First-principles data

rev-vdW-DF2 gives NH3* + O* → NH2* + OH* on Ir(211) (remark: this method missed its lab check; the barrier may be too low, as DFT didn't follow the whole path) an activation energy relative to the separately adsorbed reactants of 0.82 eV.
r²SCAN+rVV10 predicts that the reaction HfCp(NMe2)3 → C11H22HfN3* + H* (by C-H scission; HfCp(NMe2)3 = (cyclopentadienyl)tris(dimethylamido)hafnium) at a full inhibitor layer of ethanethiol (bound by EtSH → C2H5S* + ½ H2; 6.1 per nm²) on clean W(110) (1.48 nm² cell) (remark: not checked against measurements; a product has no bond to the surface, and might desorb) has a reaction energy from the separated reactants to the adsorbed products of 0.48 eV.
LAK on r²SCAN geometries gives a Ga atom (neighbours O at 1.87, 1.96, 2.13 and 2.21 Å; nearest metal Zn at 3.02 Å; 1.76 Å from the defect) with the most spin in its sphere at an O vacancy (charge +1; the missing O was bonded to 2 Ga and 1 Zn; nearest metals Ga at 1.8 Å, Zn at 2.1 Å, Ga at 2.5 Å, In at 3.4 Å and In at 3.7 Å) in a-InGaZnO4 at a low density of 5.24 g/cm³ (remark: not checked against measurements; a learned potential made the glass; the isotropic part lacks core polarization; this form is never the stable one in HSE06) a ⁶⁹Ga isotropic HFC constant of 3525 MHz, a ⁶⁹Ga hyperfine tensor eigenvalue closest to zero of 3454 MHz, an intermediate-magnitude principal value of the ⁶⁹Ga hyperfine tensor of 3460 MHz and a gallium-69 principal hyperfine parameter A of largest magnitude of 3663 MHz.
r²SCAN+rVV10 predicts that the reaction AlMe3 → AlMe2* + Me* (AlMe3 = trimethylaluminium) at a full inhibitor layer of butanethiol (bound by BuSH → C4H9S* + ½ H2; 6.1 per nm²), less one molecule per cell, on clean Cu(111) (1.48 nm² cell) (remark: not checked against measurements) has a reaction energy from the separated reactants to the adsorbed products of -0.20 eV.
r²SCAN+rVV10 predicts that Ir grown pseudomorphically on Cu(111) (3 monolayers) has a work function (WF) of 5.66 eV, a shortest adlayer–Cu(substrate) interatomic distance, first adlayer of 2.65 Å, an average Bader charge of the first-layer atoms of -0.13 e, a magnitude of the Hirshfeld spin moment per top-layer atom of 0.00 μB and an ε_d − E_F (top layer) of -2.84 eV.
ωB97M-V//ωB97X-D3(BJ) gives the gas-phase dissociation AsCl2(NHMe)⁻ → AsCl2⁻ + NHMe (remark: not checked against measurements; a ground state's spin is unsure) an energy of dissociation at 0 K of 2.42 eV.
r²SCAN-D4/SMD//B3LYP-D4 gives neutral aqueous hydrolysis of SiF3–GeH3 (a cluster mimicking SiGe) at the Si–Ge bond (3 further explicit waters, in pure water, associative path) (remark: this method missed its lab check; the change with temperature is unreliable; ωB97M-V's barriers for Ge and SiGe are far above those from measured etch rates) a log10 of the reaction rate per bond in 1/s from the Eyring equation for pure water at 80 °C of 1.8 and a log10 of the reaction rate per bond in 1/s from the Eyring equation for pure water at 160 °C of 2.4.
r²SCAN+rVV10 predicts that one HCl molecule in non-crystalline SiO2 (at one cell's bottleneck, in a ring of 9 Si and 9 O atoms, centred 2.05 Å from the nearest atom of the undisturbed glass, closest contact H to O 1.70 Å, at the transition state) (remark: a learned potential made the glass) has a net AIM charge on the molecule of 0.00 e, a bond length r of the molecule of 1.299 Å, a maximum displacement d_max of any glass atom of 0.64 Å and a host strain energy of 0.84 eV.